| formula | space group | method | net magnetization [μB per atom] |
|---|---|---|---|
| copper dialuminide | Pnma | DFT-LDA | 0.0 |
| GaThN | P4/nmm | r²SCAN+rVV10 | 0.0 |